Computed values

crystal & space group & case & method & result \\
\hline
LiCa2PdH6 & P4/mmm & - & DFT-r2SCAN & crystal density 3.32 g cm⁻³; signed distance to the hull of all other phases (positive above) 49 meV per atom; cohesive energy 2.92 eV per atom; D(EF) 0.14 per eV per atom \\
Na4TlSe & Cmcm & no spin & r²SCAN+rVV10 & crystal density 3.92 g cm⁻³; cohesive energy 2.25 eV per atom; D(EF) 0.126 per eV per atom \\